Computed values

According to PBEsol, Ni7Ga3 (space group No. 12) has a formation energy per atom of -0.36 eV per atom.

According to SevenNet-0 (machine-learned potential), RbLiIrF6 (space group No. 149) has a formation energy per atom of -2.18 eV per atom.

According to PBEsol, Sr3CaO12 (space group No. 5) has a theoretical band gap of 2.29 eV.

According to BEEF-vdW, C18H12P4 (space group No. 2) (remark: doubtful) has an orientationally averaged effective hole mass (harmonic average) of 2.296 m_0.

At the r²SCAN level, Ga2Al2BAs5 (space group No. 160) (ε_[0001] = -1.2%, uniaxial) shows an energy relative to the unstrained structure of 1.545 meV/atom and a uniaxial tensile stress (negative in compression) of -1.973 GPa.

Measurements on Mn3SnN (T1 tetragonal (c/a > 1)) find an ordered moment of 3.5 μB (for Mn, Mn(III) site, approximate, preliminary data, neutron diffraction). At the HISS level, Mn3SnN (space group Cmcm) (remark: doubtful: it relaxed to a cell whose proportions differ from the given one's by over 8%) shows a near-Fermi-level density of states (DOS, window half-width ≈ 0.2 eV) of 0.174 states/eV per atom, a spin polarization P close to the Fermi level of 59.75 % and a largest local magnetic moment (spin contribution) of 4.226 Bohr magnetons.

At the SOGGA11 level, Nb11Mo (space group No. 71) (remark: doubtful: it relaxed to a cell whose proportions differ from the given one's by over 8%) shows a near-Fermi-level density of states (DOS, window half-width ≈ 0.4 eV) of 1.207 states/eV per atom.

Measurements on C2ZnN2 (C3, cubic, P-43m) at ambient pressure find a density of 1.852 g/cm³. At the HSE06+D3 level, C2ZnN2 (space group I-42d) (at 12 GPa) shows a D_calc of 3.088 g/cc, a mean nearest-neighbour (NN) spacing of 1.304 Å, a minimum distance from N to its nearest neighbors of 1.151 Å, a longest N bond length in the first coordination shell of 1.151 Å and a (V − V_0)/V_0 of -40.82 %.